DFT results

With LDA, we obtain for thallium oxide (Tl4O3) (P2_1/m) a harmonic mean of the directional hole effective masses of 0.616 m₀.

With LDA, we obtain for substitutional gallium on the aluminum site in Al1 C1 Nb2 (R-3m) (x_Ga = 25%) an electronic DOS in a window of about ±0.4 eV centered on the Fermi energy of 0.522 states/eV per atom.

Calculations on substitutional bismuth on the germanium site (next to 1 C) in C1 Ge3 Si2 (Cm) (1-in-18 replacement) with GFN1-xTB (tight binding) yield an electronic DOS in a window of about ±0.4 eV centered on the Fermi energy of 0.114 states/eV per atom.

Calculations on I4 La3 O4 Y1 (I4mm) with MACE-MPA-0+D3(BJ) (machine-learned potential) yield an incompressibility of 36 GPa.

Calculations on Ga substituting for Hg in KHgAs (P63/mmc) (1 in 8) with LDA (remark: doubtful: it includes the strain energy of another functional's geometry) yield a substitution energy of 0.31 eV.

Calculations on Sn3SiGe2C2 (Cmm2) with PET-OMat-S (machine-learned potential) yield a formation energy of 0.53 eV atom⁻¹.

With PBEsol, we obtain for the (100) face of ordered Si1.5Ge0.5C (I-4m2) (4.9-Å-thick slab) a calculated electronic band gap of 0.00 eV.

Calculations on the (010) face of ordered NbAs0.5P0.5 (Imm2) (5.2-Å-thick slab) with LDA yield an E_vac − EF of 4.66 eV.

Calculations on a neutral indium monovacancy (site 1 of 5) in ordered InP0.2As0.8 (Cm) (vs. pure elements, 30 atoms/cell) with r2SCAN (remark: doubtful) yield a formation energy E_f of 3.83 eV.

With PBE, we obtain for the (11-20) face of CuPt-ordered GaP0.5As0.5 (R3m) (8.0-Å-thick slab) an IP of 5.15 eV.

With PBE, we obtain for the (10-10) surface of hexagonal NiSe (P63/mmc) (9.4 Å film) (remark: doubtful: it includes the strain energy of another functional's geometry) a surface energy of 0.33 J/m2.

With TPSS, we obtain for a 2D sheet of Pt1 S1 Se3 Sn1 a calculated electronic band gap of 0.90 eV.

With PBE, we obtain for a (10-10) film of MgCd2Zn3O6 (about 10 Å thick ({11-20} on the underlying hexagonal axes)) a conduction band minimum below the vacuum level of 4.65 eV.

Calculations on MgLiBi intermetallic (F-43m) with r2SCAN yield an electronic DOS in a window of about ±0.2 eV centered on the Fermi energy of 0.202 states/eV per atom and a mean magnitude of the group velocity on the Fermi surface of 6.335 10⁵ m/s.

With PBEsol, we obtain for strontium (Im-3m) an incompressibility of 13 GPa. In experiments on Sr (fcc, Fm-3m), the bulk modulus is 11.6 GPa.

Calculations on ordered Mg0.5Zn0.5GeO3 (C2/c) with PBE+D3 yield an electron effective mass of 0.30 m₀.

With r2SCAN, we obtain for the (110) face of iron nickel boride (FeNiB) (Fmmm) (3.6-Å-thick slab) (remark: doubtful: it includes the strain energy of another functional's geometry) a surface energy of 2.40 J/m2.

Calculations on C1 Ge1 Si2 (R3m) with GFN1-xTB (tight binding) yield an electronic DOS in a window of about ±0.4 eV centered on the Fermi energy of 0.122 states/eV per atom.

Calculations on the (110) face of niobium mononitride (I4_1md) (7.2-Å-thick slab) with TPSS yield a conduction band minimum below the vacuum level of 2.50 eV.

With PBEsol, we obtain for neutral antisite germanium on the silicon sublattice (next to 1 Ge and 3 Si) in ordered Sn0.3Ge0.4Si0.3 (Cm) (vs. pure elements, 30 atoms/cell) a formation energy E_f of -0.12 eV.

With MACE-MPA-0 (machine-learned potential), we obtain for the (110) surface of AlN (F-43m) (12.4 Å film) a surface energy of 2.18 J/m2.

Calculations on substitutional mercury on the gallium site (site 1 of 5) in indium gallium nitride (InGa5N6) (P3m1) (1-in-15 replacement) with r2SCAN yield a length of lattice vector a of 3.266 Å, a lattice parameter c of 16.04 Å, a doped-site bond distance d_avg, averaged over the 4 nearest neighbours of 2.262 Å and an atomic volume change ΔΩ/Ω0 of 2.108 %.

With LDA, we obtain for substitutional phosphorus on the carbon site in vanadium aluminum carbide MAX phase (P6_3/mmc) (1-in-8 replacement) an electronic DOS in a window of about ±0.4 eV centered on the Fermi energy of 0.612 states/eV per atom.

With WC, we obtain for the (11-20) face of Mg3 S1 Te2 (P-3m1) (6.0-Å-thick slab) an E_vac − EF of 4.59 eV.

With PBE, we obtain for the (11-20) surface of AlH3 (R-3c) (4.5 Å film) a conduction band minimum below the vacuum level of 3.38 eV.

With PBEsol, we obtain for a neutral gallium monovacancy (site 1 of 6) in As2 Ga3 Sb1 (Cm) (vs. pure elements, 36 atoms/cell) (remark: doubtful) a formation energy E_f of 2.72 eV.

With LDA, we obtain for C1 Si3 (P-4m2) an electronic DOS in a window of about ±0.4 eV centered on the Fermi energy of 0.134 states/eV per atom.

With PBEsol, we obtain for the (11-20) face of B1 In1 P2 (R3m) (3.6-Å-thick slab) (remark: doubtful: it includes the strain energy of another functional's geometry) a surface energy of 0.26 J/m2.

With PBE, we obtain for the (001) face of bcc iron (Im-3m) (15.6-Å-thick slab) a surface energy of 2.54 J/m2. Measurements on Fe (bcc, Im-3m) find a mean surface energy of 2.1 J/m².

With SevenNet-l3i5+D3(BJ) (machine-learned potential), we obtain for β-germanium(IV) nitride (P6_3/m) a mean atomic volume of 12.5 A^3/atom.

With r2SCAN, we obtain for the (110) face of NaCl-type tin monoselenide (6.3-Å-thick slab) an E_vac − EF of 4.12 eV. Experiment gives SnSe (Pnma) a work function of 3.9 eV.

Calculations on HfTaSi4 (P21/m) with PBEsol yield an electronic DOS in a window of about ±0.4 eV centered on the Fermi energy of 0.398 states/eV per atom.